Simulation summary

| Compound | Space group | Theory | Formation energy [eV/atom] |
|---|---|---|---|
| Li3VTe4 | P-43m | r2SCAN meta-GGA | -0.7 |